Simulation summary

I4/mmm ZrAl3(001) on P63/mmc Tb(10-10) by r2SCAN+rVV10 → work of separation 2.86 J/m², shortest distance across 2.86 Å, contact potential 0.78 eV
Nb21S8 (110) (I4/m)/AlSb (110) (F-43m) by r2SCAN+rVV10 (remark: this method failed a lab check: work of separation) → work of separation 2.85 J/m²